transition-state theory on optB88-vdW//r²SCAN+rVV10 gives the reaction O-H* + Hf(NMe2)4 → O-Hf(NMe2)3* + HNMe2 (Hf(NMe2)4 = tetrakis(dimethylamido)hafnium) at a full inhibitor layer of ethanol (bound by EtOH + OH* → C2H5O* + H2O; 5.6 per nm²), less one molecule per cell, on Cu2O(100) with a bridging OH density of 5.6 nm⁻², as a model of the native oxide on Cu (surface cell area 1.43 nm², p = 10 Pa) (remark: not checked against measurements; with estimated vibrations) a log10 of the net turnover frequency in s⁻¹ at 150 °C, neglecting competing reactions of -10.6, a log10 of the net turnover frequency in s⁻¹ at 250 °C, neglecting competing reactions of -9.8 and a log10 of the net turnover frequency in s⁻¹ at 350 °C, neglecting competing reactions of -9.2.

rev-vdW-DF2 gives the reaction C2H2* → 2 CH* on Rh(111) precovered with 4.0 C per nm² (1.01 nm² cell) (remark: not checked against measurements) a reaction energy at infinite separation of the adsorbed species of -0.19 eV.

r²SCAN+rVV10 gives the reaction Sn(NMe2)* + F* + Ga(NMe2)3(g) → Sn(NMe2)2* + GaF(NMe2)2(g) at a top Sn atom (originally bonded to 6 F) on SnF4 surface with (001) orientation (1.65 nm² supercell) (remark: not checked against measurements; a state may be metastable) a ligand-uptake reaction energy of -0.27 eV.

r²SCAN+rVV10 gives one CH4 molecule in OSG (SiCOH) with a Si-CH2-Si to Si-O-Si ratio of 1:3 (Si32C16O48H32 cell) (bottleneck of one simulation box, ring composition Si8C3O5, nearest atom of the unperturbed glass 1.76 Å from the center, minimum guest–host separation r(H···H) = 1.90 Å) (remark: not checked against measurements; the glass is a bond-switching model) a permeation activation energy EP (maximum along the most favorable pathway through the glass, measured from the free gas) of 0.74 eV, an ETS − E_min for diffusion (TS: highest point of the easiest path through the glass, min: lowest-energy site) of 1.02 eV and a ZPVE contribution to the permeation energy barrier of 0.10 eV.

HSE06 on r²SCAN geometries gives an O atom (neighbours Zn at 1.87 Å (which has 4 O), Zn at 1.92 Å (4 O), Zn at 1.94 Å (4 O), Zn at 2.14 Å (5 O); 2.47 Å from the defect) at interstitial H (charge -1; as H on metal; nearest metals Zn at 1.7 Å, Zn at 1.7 Å, Zn at 2.6 Å, Zn at 2.8 Å and Zn at 3.3 Å) in InGaZnO4 in the amorphous state (remark: such values missed their lab check; a learned potential made the glass; usually not the lowest form at this charge; includes a lasting rearrangement of the glass) a C_Q(¹⁷O) of 2.94 MHz and a quadrupolar asymmetry of 0.23.

DFT-PBEsol gives substitutional H in Si (q = +1, H displaced from the lattice site on relaxation, similar to a vacancy–interstitial complex) (remark: from a small supercell, whose images affect the defect strongly) a shortest H–Si distance among the neighbors of H and of its initial site of 1.51 angstrom, a length of each of the 2nd through 4th shortest H–Si contacts, counting neighbors of H and of its unrelaxed position of 2.75 angstrom and a H–Si distance (5th to 7th nearest Si among the neighbors of H and of its initial site) of 3.13 angstrom.

rev-vdW-DF2 gives WSi2(112) (tetragonal, Si termination) with Ge on one top-plane Si site a height of the germanium atom over the uppermost atoms of the pristine surface of 0.32 angstrom, a displacement Δr of Ge from its nominal lattice site of 0.33 angstrom, a shortest d(Ge–Si) of 2.69 angstrom, a shortest d(Ge–W) of 2.70 angstrom, a Bader net atomic charge Q(Ge) of 0.05 e and a max. host atom displacement of 0.11 angstrom.

harmonic transition-state theory on rev-vdW-DF2 predicts that the decomposition of surface-bound H2O to surface-bound OH and H on Mo(110) with 8.0 coadsorbed O atoms per nm² (supercell area of 1.12 nm²) (remark: this method missed its lab check on clean surfaces' barriers; the barrier may be too high, as the path starts above the reactants' lowest state; any barrier to entering the layer is left out) has a log₁₀ of the reaction probability per gas-surface collision at 300 °C, without blocking by the layer of -1.9.

r²SCAN+rVV10 predicts that SF4 adsorbed on the clean α-Al2O3(0001) surface (associative (non-dissociative) adsorption at 0.73 nm⁻²) (remark: not checked against measurements; partly dissociated, with a bond stretched by over 18%; at best metastable, as a reacted form is lower in r2SCAN+rVV10) has an adsorption energy, negative when adsorption is favourable of -1.98 eV.

rev-vdW-DF2 gives CH3C(C)CCH2* dissociation into CH3CC* and CH2C* on Ru(0001) a TS bond distance of the cleaving C–C bond of 1.98 angstrom, a ν‡ (magnitude of the imaginary frequency, fixed slab) of 427 cm-1, a q_ads(TS), net Bader charge of -0.91 e and a zero-point energy correction to the forward activation energy of -0.07 eV.

r²SCAN+rVV10 gives NO on dehydrated amorphous SiO2 with strained, exposed Si and 1.4 free OH/nm² (associative (non-dissociative) adsorption at 0.69 nm⁻²) (remark: one small patch, and a learned potential made the glass; the surface is metastable, as it has a lower form) a surface deformation energy of 0.01 eV, an energy cost of distorting the adsorbate from its free geometry to its adsorbed geometry of 0.00 eV, an adsorbate-surface interaction energy E_int at the adsorbed geometry of -0.27 eV, a ΔEc,nl on adsorption (nonlocal dispersion term) of -0.13 eV, a ΔZPE_ads of 0.03 eV and a highest harmonic wavenumber of the adsorbate of 1956 cm-1.

DFT-r2SCAN predicts that an O atom (bonded to 2 In and 1 Ga; 3.46 Å from the defect) at an O vacancy (charge 0; the missing O was bonded to 3 In; nearest metals In at 1.9 Å, In at 1.9 Å, In at 2.0 Å, Ga at 3.5 Å and In at 3.8 Å) in a-In–Ga–Zn–O with cation ratio In:Ga:Zn = 3:1:1 (remark: not checked against measurements; a learned potential made the glass; with the core hole its sign may differ) has an O 1s binding energy shift in the initial-state approximation, relative to the O mean in the pristine film of 0.10 eV and a defect-induced initial-state shift in the O 1s binding energy of the same atom of 0.03 eV.